Calculated properties

Q: What does r²SCAN give for Rh2HfSn (I4/mmm)?
A: The computed energy gap is 0.0 eV.